{"formula": "BaLa2O4 (barium lanthanum oxide)", "sg": "R-3m", "xc": "r2SCAN+rVV10", "density [g/cm³]": 6.45, "cohesive energy [eV/atom]": 6.63}
{"formula": "BiCuF6 (bismuth copper fluoride)", "sg": "R-3", "xc": "r2SCAN", "shear modulus [GPa]": 23, "Young's modulus [GPa]": 64}
{"formula": "CdRh2SnSe4 (cadmium rhodium tin selenide)", "sg": "P2/m", "case": "without spin polarization", "xc": "r2SCAN", "bulk modulus [GPa]": 84}
{"formula": "Mn-Ru-Sn compound MnRuSn4", "sg": "I422", "xc": "r2SCAN", "volume [Å³ per atom]": 20.0}
{"formula": "Ti2TaRu4Si (titanium tantalum ruthenium silicide)", "sg": "P4/mmm", "xc": "r2SCAN", "net moment [μB per atom]": 0.00}
{"formula": "MgGaSe2Br", "sg": "P-3m1", "xc": "DD-r2SCANH with spin-orbit coupling", "excess of the least direct gap over the band gap by DD-r2SCANH [eV]": 0.00}
{"formula": "Li7Fe9O16", "sg": "P1", "xc": "r2SCAN+U", "largest atomic moment [μB]": 3.73, "magnetisation [T]": 0.10, "lead of parallel spins over the best other order [meV per magnetic atom]": -205}
{"formula": "Cu(OH)F", "sg": "P21", "xc": "r2SCAN+rVV10", "density [g/cm³]": 4.66, "energy above competing phases [meV/atom]": 19, "cohesive energy [eV/atom]": 3.86}
{"formula": "YMn2PO", "sg": "Cmcm", "xc": "r2SCAN+rVV10", "volume [Å³ per atom]": 15.1}
{"formula": "W2B", "sg": "I4/mcm", "xc": "r2SCAN", "shear modulus [GPa]": 168.4, "Young's modulus [GPa]": 435}
{"formula": "CaMgCo2Ni2", "sg": "Imm2", "xc": "r2SCAN", "largest atomic moment [μB]": 1.84, "magnetisation [T]": 0.53, "size of the spin polarisation at Fermi level [%]": 52, "lead of parallel spins over the best other order [meV per magnetic atom]": 60.4}
{"formula": "AgZnF3 (silver zinc fluoride)", "sg": "Pm-3m", "xc": "AFQMC on cohesion (with the RPA's size correction)", "cohesive energy by AFQMC [eV per atom]": 3.36, "share of the cohesive energy that comes from correlation [%]": 30}